Simulation summary

compound; symmetry; system; method; EA [eV]
rhombohedral PtS2; R-3m, rhombohedral; nanosheet, 1 layer; r²SCAN+D3(BJ); 4.6